DFT results

crystal  space group  case  functional  remark  result
ordered Hf0.5Zr0.5O2  Pc  O vacancy defect next to an O vacancy defect, on the O site with 2 Hf + 1 Zr neighbours at a mean 2.11 Å and the O site with 2 Hf + 2 Zr neighbours at a mean 2.19 Å, net spin 1 μB at charge -1 and 0 μB at charge -2, in a metastable form at charge -1  HISS  one charge is never the lowest (negative U); the host also self-traps holes; such values missed their lab check  emission width at 0 K (hole capture at charge -2) 0.40 eV
amorphous SiO2 with 4.1 OH per nm²  -  etch step (*O)3Si(OH) + HF(g) → (*O)3SiF + H2O(g) (HF replacing OH), at a site where one Si atom starts bonded to O at 1.60, O at 1.63, O at 1.64, O at 1.64 Å, 1.45 nm² cell  transition-state theory on rev-vdW-DF2//r2SCAN+rVV10  r2SCAN+rVV10 missed its lab check on barriers; one patch of a glass that a learned potential made; one site of one small amorphous model; the surface is metastable, as it has a lower form  log10 of the rate constant of crossing the barrier in s⁻¹ (from the adsorbed state, 25 °C) -7.9; log10 of the rate constant of crossing the barrier in s⁻¹ (from the adsorbed state, 250 °C) 0.8; log10 of the rate constant of crossing the barrier in s⁻¹ (from the adsorbed state, 600 °C) 5.3
molybdenum phosphide  P-6m2  interstitial N atom, under 1 bar each of NH3 and H2, if no compound forms  r2SCAN+rVV10 on rescaled r2SCAN geometries  not checked against measurements  log10 of the solubility in N atoms per host atom (100 °C) -41.4; log10 of the solubility in N atoms per host atom (400 °C) -22.5; log10 of the solubility in N atoms per host atom (800 °C) -13.6
In-Ga-Zn oxide (amorphous, 1:2:1 metal atomic ratio)  -  O atom (neighbours Zn at 1.94 Å (which has 4 O), Ga at 1.98 Å (5 O), Zn at 2.08 Å (4 O), Ga at 2.15 Å (5 O); 2.52 Å from the defect) at an O vacancy (charge +2; the missing O was bonded to 1 In and 2 Zn; nearest metals Zn at 2.0 Å, In at 2.0 Å, Zn at 2.1 Å, Ga at 3.5 Å and In at 3.7 Å)  r2SCAN meta-GGA  such values missed their lab check; a learned potential made the glass; includes a lasting rearrangement of the glass  quadrupole coupling C_Q of ¹⁷O 5.03 MHz; field-gradient asymmetry η 0.21
nickel monoaluminide  Pm-3m  kink in the [1-11]-oriented step on the (110) surface, unreconstructed, from the vicinal (6 5 -2) surface with kinks 8.3 Å apart and terraces 7.7 Å wide, the sort of kink that has 0.5 more Al atoms than the crystal and its terraces would have  GGA-PBEsol  -  lowering of the kink energy by relaxation -83 meV; number of missing neighbours per kink (within 2.98 Å, beyond the straight step's) 1.33
Ge(111):H (1 ML H on the top Ge atoms) after adsorption of 7.2 O per nm²  -  reaction O(g) → O(surface), 1.25 nm² cell  rev-vdW-DF2//r2SCAN+rVV10  r2SCAN+rVV10 missed its lab check on metals  mean reaction energy (from zero up to this coverage) -5.62 eV
In-Ga-Zn oxide (amorphous, 2:3:1 metal atomic ratio)  -  O atom (neighbours Ga at 1.88 Å (which has 5 O), Ga at 1.89 Å (4 O), Zn at 2.10 Å (4 O), Zn at 2.12 Å (6 O)), defect-free, quenched sample 1, 1 eV broadening, energy scale calibrated to ZnO's measured peak  r2SCAN with a full core hole  not checked against measurements; a learned potential made the glass  peak cross-section of the O K-edge absorption (1st of 4 peaks) 0.92 Mb; peak cross-section of the O K-edge absorption (2nd of 4 peaks) 0.79 Mb; peak cross-section of the O K-edge absorption (3rd of 4 peaks) 0.97 Mb; peak cross-section of the O K-edge absorption (4th of 4 peaks) 0.41 Mb
nickel disilicide  Fm-3m  In atom occupying a Si lattice site, rich limits set by the pure elements or spontaneous vacancies, ignoring other compounds  RPBE on r2SCAN geometries  not checked against measurements  solution energy (Ni-rich, In from bulk In) 0.49 eV; solution energy (Si-rich, In from bulk In) 0.96 eV
layered hexagonal phase of ZnO with lanthanum on 8.33% of the cation sites and a compensating cation-vacancy concentration of 4.17% of those sites, constrained to stay flat  -  stress-free, one quasi-random Zn42La4O48 cell  DFT-LDA  not checked against measurements  energy relative to the wurtzite phase 126.3 meV per formula unit
reaction CH* → C* + H* on Ni-terminated δ-Ni2Si(100) (axes b < a < c) precovered with 13.4 Si per nm²  -  1.05 nm² cell  harmonic transition-state theory on r2SCAN+rVV10//rev-vdW-DF2  the same calculation in rev-vdW-DF2 missed its lab check on clean surfaces' barriers  log10 of the forward rate constant in s⁻¹ (200 °C) -6.0; log10 of the forward rate constant in s⁻¹ (300 °C) -2.6; log10 of the forward rate constant in s⁻¹ (400 °C) -0.2
AlOs  Pm-3m  atomic site-swapping disorder, long-range order parameter 0.75, where 1 is ordered and 0 random, begun with parallel moments  r2SCAN on PBEsol geometries  some moments ended antiparallel, which may not be the lowest order; this functional tends to overestimate metals' moments; relaxed without spin  mean size of an atom's magnetic moment 0.04 μB; largest size of an atom's magnetic moment 1.37 μB
Pt  Fm-3m  cleavage on the (311) plane  r2SCAN meta-GGA  this method missed its lab check; a lower, probably false magnetic state was set aside; leaves out plastic flow and lattice trapping  Griffith mode-I fracture toughness (lowest over the crack front's directions) 0.79 MPa m^0.5; Griffith mode-I fracture toughness (highest over the crack front's directions) 0.80 MPa m^0.5
hexagonal La2O3 with a bare (0001) surface  -  reacted H2S (split into SH (on La) and H (on O)), coverage 0.83 per nm²  r2SCAN on r2SCAN+rVV10 geometries  other products may be lower  shift of the vacuum level by the adsorbate (relative to the adsorbate-free surface) 0.12 eV
non-crystalline In-Ga oxide of metal composition In:Ga = 1:5  -  Ga atom (with a share of the trapped electrons; neighbours O at 1.85, 1.89 and 1.95 Å; nearest metal In at 2.53 Å; 4.82 Å from the defect) at interstitial H (charge -1; as a hydroxyl; nearest metals Ga at 2.2 Å, Ga at 2.4 Å, In at 2.7 Å, In at 3.0 Å and Ga at 3.2 Å)  HSE06 ΔSCF on r2SCAN geometries  not checked against measurements; a learned potential made the glass; metals trap two of the electrons, and in HSE06 such forms are almost never as stable as charge +1; includes a lasting rearrangement of the glass; without the cell's charged background, about 0.2 eV higher per unit of positive charge  core-level Ga 2p binding-energy shift (relative to its element's mean in the defect-free film) -0.35 eV
beta-Ga2O3  C2/m  Ca on Ga's site next to N on O's site, charge +3, spin 1/2, on the O site with 3 Ga at a mean 1.91 Å and the Ga site with 6 O at a mean 2.00 Å, about C1 symmetry, nucleus: Ga with 4 O at 1.78 to 2.02 Å, 2.76 Å from the atom with the most spin  HSE06 hybrid DFT  the isotropic part lacks core polarization  isotropic ⁶⁹Ga hyperfine coupling a 52.3 MHz; axial ⁶⁹Ga hyperfine coupling b (A∥ = a + 2b) 5.88 MHz
TiSi2O6 in non-crystalline form  -  one H2O molecule, at one cell's lowest site, centred 2.32 Å from the nearest atom of the undisturbed glass, closest contact H to O 1.58 Å  r2SCAN on r2SCAN+rVV10 geometries  not checked against measurements; a learned potential made the glass  solution energy (from the free gas, negative if bound) -0.90 eV
SiBr2I adsorbed on tetragonal MoSi2(110) with mixed Mo/Si termination  -  -  rev-vdW-DF2  -  net Bader charge on the adsorbate -0.55 e; work function change on adsorption (one adsorbate per 1.25 nm²) 0.43 eV; highest harmonic wavenumber of the adsorbate 419 cm-1
fluorine-assisted abstraction N2H4* + F* → NH2NH* + HF* on Mo(321) precovered with 10.8 F per nm²  -  1.11 nm² cell  rev-vdW-DF2  not checked against measurements; the layer rearranges into a higher form than its reference, and a lower one may exist  reaction energy (each species adsorbed separately) 0.38 eV
amorphous Ga-Zn oxide (Ga:Zn = 5:1)  -  O atom (bonded to 3 Ga; 3.42 Å from the defect) at an O vacancy holding one H (charge -1; as H on metal; the missing O was bonded to 3 Ga; nearest metals Ga at 1.8 Å, Ga at 1.8 Å, Ga at 1.9 Å, Zn at 3.6 Å and Ga at 3.6 Å)  HSE06 on r2SCAN geometries  such values missed their lab check; a learned potential made the glass; metals trap two of the electrons  quadrupole coupling C_Q of ¹⁷O 5.99 MHz
SiH2Cl2 adsorption on AlN(10-10) bearing Al–OH and N–H terminations, one per top atom  -  coverage 1.08 per nm², intact  HSE06-D3//r2SCAN+rVV10  not checked against measurements; the surface is metastable, as it has a lower form  adsorption energy (negative if bound) -0.72 eV
cubic yttria  Ia-3  N atom occupying an O lattice site next to an interstitial H atom, charge 0, C1 symmetry  r2SCAN meta-GGA  -  distance H···O (to the nearest acceptor that the defect's H faces) 2.181 Å; bond length N-H (at the defect) 1.032 Å; net spin moment 0 μB
In-Ga-Zn oxide (amorphous, 4:1:1 metal atomic ratio)  -  Ga atom (bonded to 4 O at 1.83 to 1.88 Å), defect-free, quenched sample 7  HSE06 on r2SCAN geometries  such values missed their lab check; a learned potential made the glass  quadrupole coupling C_Q of ⁷¹Ga 12.0 MHz
H2F3⁻-induced Si–N scission of Si(OSiH3)(NH2)2-NHSiH3 (SiON cluster model) in water  -  3 further explicit waters, etchant at 1 mol/L, associative path  ωB97M-V/SMD//B3LYP-D4  this method missed its lab check; probably overstates the barrier, as another protonated group would leave first; ωB97M-V's Si-N barriers are far below those from measured etch rates  Gibbs energy barrier at 25 °C (largest rise from the reactants or any minimum reached first) 57.5 kJ/mol; log10 of the Eyring rate per bond in s⁻¹ (25 °C, 1 mol/L of etchant) 2.7
aqueous conversion of [Ba(C2H5O7P2)(H2O)6]⁻ (distorted dodecahedral, singlet, ligand bound by 2 phosphoryl O, protonated at alcohol O and phosphoryl O) to [Ba(C2H5O7P2)(H2O)5]⁻ (dodecahedral, singlet, ligand bound by 3 phosphoryl O, protonated at alcohol O and phosphoryl O)  -  balanced by liquid water; ligand, in any protonation state: 1-hydroxyethane-1,1-diphosphonate  PBE0-D3(BJ)/SMD//B3LYP-D4 with no outer waters  not checked against measurements  standard Gibbs energy change at 25 °C -6.7 kJ/mol